With one-shot HSE06 on r2SCAN+rVV10 orbitals and geometries, we obtain for a freestanding (011)-oriented Hf0.5Zr0.5O2 thin film 8 cation layers thick, cut from the ferroelectric orthorhombic Pca2_1 phase (bare faces, alternately stacked Hf and Zr planes, polar direction parallel to c) (remark: not checked against measurements; it may have no barrier to the lower form; only metastable; the k-mesh can miss a band edge) an ionisation energy (polarization's positive face) of 5.42 eV, an ionisation energy (polarization's negative face) of 7.16 eV, an electron affinity (polarization's positive face) of 1.45 eV, an electron affinity (polarization's negative face) of 3.19 eV and a calculated band gap (counting any surface states) of 3.98 eV.